Calculated properties

K3NaMg2Cl8 (P-3m1) / r2SCAN+rVV10 shifted to the HSE06 gap / onset of direct absorption at 1 per μm: 6.40 eV / calculated onset above band gap: 0.11 eV / onset of direct absorption at 10 per μm: 7.24 eV / direct absorption at 589 nm: 0.00 per μm / efficiency of an ideal solar cell 0.5 μm thick by direct absorption: 0.0 %
Rb4La3YS8 (R-3m) / r2SCAN+rVV10 / energy above hull: 8 meV/atom / cohesive energy: 4.99 eV/atom / density: 3.88 g/cm³
Zn2GaV3O8 (R-3) / r2SCAN+U / Neel temperature: 45 K / mean field temperature: 76 K / Curie Weiss temperature: 46 K / magnon bandwidth: 31 meV / fastest magnon speed: 2.8 km/s / slowest magnon speed: 1.9 km/s
SrMgPd2Si2 (P-3m1) / HSE06 / calculated band gap: 0.00 eV
BaGa3 (P63/mmc) / r²SCAN / interband ε2 (3 eV): 13 / interband ε2 (5 eV): 7.4
Pd8Se (I4/mmm) / r²SCAN / unscreened plasma energy of free electrons: 3.96 eV / least unscreened plasma energy over polarisations: 3.77 eV / lowest plasmon: 23.59 eV / plasmonic quality −ε1/ε2 at 633 nm: 0.90 / sunlight absorbed by an opaque piece: 26 % / daylight through a 10 nm film: 23 %
InAg₅Sr₁₂ (Immm) / r²SCAN / energy of formation: -0.22 eV per atom
C₁₃H₁₅ClN₂O (P2₁) / r2SCAN+rVV10 shifted to the HSE06 gap / refractive index at long wavelengths: 1.82 / electronic permittivity: 3.32 / refractive index at 589 nm: 1.89 / birefringence at long wavelengths: 0.405 / birefringence at 589 nm: 0.485 / Abbe number: 14
SnAuGeAs (R3m) / r2SCAN+rVV10 / mean Bader charge (Au): -0.68 e / mean Bader charge (Sn): 0.69 e / mean Bader charge (Ge): 0.49 e / mean Bader charge (As): -0.50 e
Ga₂Ba₃Se₆ (C2/c) / r2SCAN+rVV10 shifted to the HSE06 gap / refractive index at long wavelengths: 2.36 / electronic permittivity: 5.56 / refractive index at 589 nm: 2.49 / birefringence at long wavelengths: 0.076 / birefringence at 589 nm: 0.084 / Abbe number: 13
NbTi₃ (Pmmn) / r²SCAN / energy of formation: 0.07 eV per atom
HfCuRbSe₃ (P2₁/m) / r2SCAN+rVV10 shifted to the HSE06 gap / calculated onset above band gap: 0.80 eV / onset of direct absorption at 10 per μm: 2.75 eV / direct absorption at 589 nm: 1.4 per μm / efficiency of an ideal solar cell 0.5 μm thick by direct absorption: 18.8 %
Cu₄Rh₂Ca (I4/mmm) / r²SCAN / nearest neighbours (Cu–Cu): 2.47 Å / nearest neighbours (Rh–Rh): 2.53 Å / nearest neighbours (Ca–Cu): 2.75 Å
AlAuLa₂ (P4/mmm) / r²SCAN / permittivity at 633 nm (ε1): -6.4 / permittivity at 633 nm (ε2): 22
SnSmF₇ (P2₁/c) / r²SCAN / energy of formation: -3.51 eV per atom
PtPd₃Ge₄ (Pm) / r²SCAN / colour CIELAB (L*): 79 / colour CIELAB (a*): -2 / colour CIELAB (b*): 2 / colour CIELAB (C*): 2